Simulation summary

reconstructed clean m-HfO2(001) surface, subsequently with O exchanged for 2 F (2.8 per nm²), recoil ejection of HfF from the surface, outward-normal kick to the whole HfF group incl. shared ligands, 4 Hf-O, 1 Hf-F and 1 F-Hf bonds to the surface, Hf 1.21 Å below the highest atom, 1.06 nm² cell, 0 K, one trajectory, 21.16 eV recoil, departing fragment = kicked atoms plus ligands that stayed on them, minus any that broke away by r2SCAN molecular dynamics => sphere-integrated spin magnetization of the escaping fragment at 13.07 fs 0.00 μ_B, sphere-integrated spin magnetization of the escaping fragment at 23.72 fs 0.00 μ_B, sphere-integrated spin magnetization of the escaping fragment at 37.65 fs 0.00 μ_B, sphere-integrated spin magnetization of the escaping fragment at 52.64 fs 0.00 μ_B, sphere-integrated spin magnetization of the escaping fragment at 69.54 fs 0.00 μ_B, sphere-integrated spin magnetization of the escaping fragment at 90.71 fs 0.00 μ_B